Computed values

* Zn2CdMg2Se5 (Imm2, No. 44): r2SCAN+rVV10 shear modulus of elasticity 20.3 GPa, modulus of elasticity in tension 54.5 GPa, lateral contraction ratio ν 0.34, theoretical density 4.57 g/cm³, bulk modulus of elasticity 57.4 GPa, universal elastic anisotropy (AU) 1.0
* Ru3WV2 (P4/mmm, No. 123): DFT (r2SCAN) shear modulus of elasticity 105 GPa, modulus of elasticity in tension 280 GPa, lateral contraction ratio ν 0.34, theoretical density 11.8 g/cm³, bulk modulus of elasticity 287 GPa, universal elastic anisotropy (AU) 0.09
* CaSiP2 (P41212, No. 92): DFT (r2SCAN) shear modulus of elasticity 37.7 GPa, modulus of elasticity in tension 94.7 GPa, lateral contraction ratio ν 0.26, theoretical density 2.55 g/cm³, bulk modulus of elasticity 64.6 GPa, universal elastic anisotropy (AU) 0.63
* Li2SeO4·H2O (P21, No. 4): DFT (r2SCAN) shear modulus of elasticity 17.8 GPa, modulus of elasticity in tension 43.5 GPa, lateral contraction ratio ν 0.23, theoretical density 2.60 g/cm³, bulk modulus of elasticity 26.4 GPa, universal elastic anisotropy (AU) 0.31; vs expt.: density 2.56 g/cm³ (298 K)
* Y3BO3S3 (P-1, No. 2): DFT (r2SCAN) shear modulus of elasticity 50.3 GPa, modulus of elasticity in tension 130 GPa, lateral contraction ratio ν 0.29, theoretical density 4.27 g/cm³, bulk modulus of elasticity 101 GPa, universal elastic anisotropy (AU) 0.17
* MgBiCsBr6 (P312, No. 149): r2SCAN+rVV10 shear modulus of elasticity 4.9 GPa, modulus of elasticity in tension 13.3 GPa, lateral contraction ratio ν 0.35, theoretical density 3.97 g/cm³, bulk modulus of elasticity 13.3 GPa, universal elastic anisotropy (AU) 2.4
* BaSrSn3 (Cmcm): DFT (r2SCAN) shear modulus of elasticity 15.6 GPa, modulus of elasticity in tension 40.6 GPa, lateral contraction ratio ν 0.30, theoretical density 5.34 g/cm³, bulk modulus of elasticity 33.7 GPa, universal elastic anisotropy (AU) 1.3
* Fe2TbGe2 (I4/mmm, No. 139): DFT (r2SCAN) shear modulus of elasticity 58.1 GPa, modulus of elasticity in tension 149 GPa, lateral contraction ratio ν 0.28, theoretical density 8.26 g/cm³, bulk modulus of elasticity 114 GPa, universal elastic anisotropy (AU) 0.32
* Na2LiSb (P63/mmc): r2SCAN+rVV10 shear modulus of elasticity 19.4 GPa, modulus of elasticity in tension 46.0 GPa, lateral contraction ratio ν 0.19, theoretical density 2.85 g/cm³, bulk modulus of elasticity 24.6 GPa, universal elastic anisotropy (AU) 0.29
* InPd6Hf (P4/mmm, No. 123): DFT (r2SCAN) shear modulus of elasticity 71.6 GPa, modulus of elasticity in tension 189 GPa, lateral contraction ratio ν 0.32, theoretical density 12.2 g/cm³, bulk modulus of elasticity 174 GPa, universal elastic anisotropy (AU) 0.45
* BaPdGa6 (P4/mmm): DFT (r2SCAN) shear modulus of elasticity 33.8 GPa, modulus of elasticity in tension 87.1 GPa, lateral contraction ratio ν 0.29, theoretical density 6.80 g/cm³, bulk modulus of elasticity 67.9 GPa, universal elastic anisotropy (AU) 0.12
* Sc5Si2Bi2 (Cmce, No. 64): DFT (r2SCAN) shear modulus of elasticity 44.9 GPa, modulus of elasticity in tension 112 GPa, lateral contraction ratio ν 0.25, theoretical density 5.79 g/cm³, bulk modulus of elasticity 73.1 GPa, universal elastic anisotropy (AU) 0.31